Calculated properties

Ga3AlN4 (R3m), (11-20) surface, 4.7 Å film
functional: SevenNet-l3i5 (machine-learned potential)
surface energy: 1.83 J/m2

BaCdS2 (Pnma), (001) surface, 20.7 Å film
functional: DFT-HSE06
ionization potential: 6.45 eV

delta′-Ti2N (I4_1/amd, No. 141), Bi_Ti, substituted fraction x = 1/20
functional: r2SCAN+SOC
density of states within about 0.4 eV of the Fermi level: 0.545 states/eV per atom

β-CsBiS2
functional: DD-PBE0
calculated widest gap near the Fermi level: 2.683 eV
calculated gap between filled and empty levels: 2.683 eV
lab value: band gap = 1.43 eV (β, CsSbS2 type)

ordered In0.2Ga0.2Al0.6N (Cm, No. 8), O_N (next to 2 Al, 1 Ga and 1 In), substituted fraction x = 1/15
functional: DFT-HSE06
remark: doubtful: it includes the strain energy of another functional's geometry
substitution energy: -0.85 eV

GdTaO4 (P2/c), Ir substituting for Ta, 1 in 4
functional: DFT-r2SCAN
net spin moment of the cell: 30 μB
largest spin moment on one atom: 6.762 μB

intermetallic CoNi2Zn (R-3m, No. 166), (11-20) facet, t_film = 3.8 Å
functional: DFT-HSE06
remark: doubtful: the run may have ended in a false, metastable or unconverged electronic or spin state
density of states within about 0.2 eV of the Fermi level: 0.137 states/eV per atom
spin polarisation near the Fermi level: 70.79 %
largest spin moment on one atom: 2.192 μB

I3 Sb1 Zn3 (Pm, No. 6), Zn_Sb⁰, supercell of 28 atoms
functional: HLE16
largest spin moment on one atom: 0.105 μB

V2SeS (Pmc21)
functional: DFT-r2SCAN
remark: doubtful: two programs disagree under PBEsol
extinction coefficient at 589 nm: 2.693

ordered Ge0.0625Si0.9375 (Pmm2, No. 25), V_Si⁰ (site 4 of 11), Si-rich limit, 32-atom supercell
functional: PET-OMat-S (machine-learned potential)
formation energy: 3.34 eV

ordered In0.75Al0.25As0.5Sb0.5 (Pmm2, No. 25), In_Sb⁰ (next to 4 In), supercell of 32 atoms
functional: DFT-r2SCAN
remark: doubtful: the moment doesn't fit the electron count, so bands are partly filled on this k-mesh
net spin moment of the cell: 0.565 μB
largest spin moment on one atom: 0.066 μB

beta-USi2 (P6/mmm, No. 191), (11-20) facet, t_film = 8.0 Å
functional: DFT (LDA)
density of states within about 0.2 eV of the Fermi level: 2.223 states/eV per atom
spin polarisation near the Fermi level: 54.62 %
largest spin moment on one atom: 1.538 μB

ordered Sr0.5Ca0.5Ag (P4/mmm, No. 123), (110) facet, t_film = 10.6 Å
functional: PET-MAD-S 1.6 (machine-learned potential)
surface energy: 0.58 J/m2

intermetallic TiAl3 (Fmmm, No. 69)
functional: DFT-r2SCAN
lattice constant a: 5.406 Å
lattice constant b: 5.407 Å
lattice constant c: 8.566 Å
density: 3.417 g/cm³
mean distance to the nearest neighbour: 2.703 Å
mean distance from Ti to its 12 nearest neighbours: 2.815 Å
lab value: TiAl3 (I4/mmm): density = 3.35 g/cm³

Nb4CrSi3 (niobium chromium silicide), (101)-oriented film, ~9 Å thick, outermost Nb replaced by V
functional: DFT-PBEsol
mean distance to the nearest neighbour: 2.469 Å
height between the outermost atoms: 7.124 Å
distance from a replaced site to the nearest atom of the rest of the film: 2.444 Å

intermetallic Sc2Cu2Bi (P4/mbm, No. 127)
functional: DFT-HSE06
density of states within about 0.4 eV of the Fermi level: 0.351 states/eV per atom

Ag2Cr3TaS8 (silver chromium tantalum sulfide) (R-3m, No. 166), Ag_S⁰ (next to 1 Ag and 3 Cr), supercell of 28 atoms
functional: AM05
density of states within about 0.4 eV of the Fermi level: 0.287 states/eV per atom
spin polarisation near the Fermi level: 6.49 %
net spin moment of the cell: 16.95 μB
largest spin moment on one atom: 2.824 μB

F1 P1 Ru1 Sr1 (P4/nmm, No. 129), (100) facet, t_film = 8.0 Å
functional: PBEsol+DMFT
largest lasting moment of a d shell in the paramagnet: 0.137 μB
largest instantaneous moment of a d shell: 1.430 μB
mass enhancement of the quasiparticles: 1.136

Ti2Si3 (Fmmm), Sc substituting for Ti (11-fold site), 1 in 12
functional: DFT-PBEsol
substitution energy: -0.22 eV

ordered Sr0.8Ca0.2O (I4/m, No. 87), (001) facet, t_film = 10.1 Å
functional: SCAN+rVV10
ionization potential: 3.84 eV

ordered Hf0.5Ti0.5Se2 (P2/m, No. 10)
functional: DFT (LDA)
density of states within about 0.4 eV of the Fermi level: 0.294 states/eV per atom

MgPd6Zn5 (Cmmm), (010) surface, 12.3 Å film
functional: DFT-r2SCAN
work function: 4.40 eV

intermetallic Y2RhNiAl, (100)-oriented film, film thickness ~8 Å, plane indexed on the ordered lattice, In replacing the outermost Al atoms
functional: BEEF-vdW
work function: 3.82 eV

Ta3Al2C (tantalum aluminum carbide) (P4_132, No. 213), Ti_Ta, substituted fraction x = 1/12
functional: DFT-PBEsol
substitution energy: -0.39 eV